DFT results

We ran DD-PBE0 on HSE06 geometries on a Nb–Y defect pair (NbHf–YHf) in monoclinic HfO2 (-1 charge state, S = 1/2, symmetry close to C1) and found that its net spin magnetization summed over all Hf sites is 0.04 electrons, its net spin magnetization summed over all Nb sites is 0.76 electrons, its net spin magnetization summed over all O sites is 0.20 electrons and its net spin magnetization summed over all Y sites is 0.00 electrons.
We ran HSE on Ti on Hf's site next to Y on Hf's site in HfZrO4 (Pc) (polar orthorhombic phase, Hf and Zr in alternate (001) planes, charge 0, spin 1/2, about C1 symmetry) (remark: a lower, rearranged state exists) and found that its net spin magnetization summed over all Hf sites is -0.01 electrons, its net spin magnetization summed over all O sites is 1.06 electrons, its net spin magnetization summed over all Ti sites is -0.04 electrons, its net spin magnetization summed over all Y sites is 0.00 electrons and its net spin magnetization summed over all Zr sites is -0.01 electrons.